DFT results

formula  symmetry  case  functional  remark  result
VZn3  Pm-3m  -  PBEsol  without LO-TO splitting  top zone-centre optical mode 277 cm^-1
CsCl-type InLa  Pm-3m  -  HSE06  -  density of states within about 0.2 eV of the Fermi energy 0.292 states/eV per atom; average electron speed at the Fermi level 5.708 10⁵ m/s
Mg2InAl3O8  R-3m  -  evGW0@r2SCAN  -  calculated min. direct gap 6.363 eV
HfNbZn6  P4/mmm  -  PBEsol  -  density of states within about 0.2 eV of the Fermi energy 0.483 states/eV per atom; Voigt–Reuss–Hill shear modulus 62.64 GPa; Hill-averaged Young's modulus 161.2 GPa; elastic stiffness constant C11 175.0 GPa; elastic stiffness constant C12 106.1 GPa; elastic stiffness constant C13 98.99 GPa
LaRhSi3  Fmm2  -  LDA  -  density of states within about 0.4 eV of the Fermi energy 0.345 states/eV per atom
Y2Ir2Ag  Immm  -  HSE06  -  density of states within about 0.2 eV of the Fermi energy 0.413 states/eV per atom
Mg5CdS2Se2Te2  P1  -  PBEsol  -  V/N 27.3 Å³ per atom
MgRuAs  P4/nmm  -  PBEsol  -  E_f -0.41 eV per atom
LiInZrSe3  P21/m  -  PET-OMat-S (machine-learned potential)  -  V/N 25.6 Å³ per atom
NbPdGe  P-62m  -  PBEsol  -  E_f -0.52 eV per atom
InAl3S4  P63mc  -  PET-MAD-S 1.6+D3(BJ) (machine-learned potential)  -  V/N 22.7 Å³ per atom
SrCaO2  I41/amd  -3% uniaxial strain along [110]  r2SCAN  -  lattice parameter a 4.949 Å; c 9.977 Å; volumetric mass density 4.345 g cm⁻³; avg. NN distance r_NN 2.413 Å; shortest Sr–neighbor distance in the first coordination shell 2.477 Å; longest center-to-vertex distance in the Sr coordination polyhedron 2.597 Å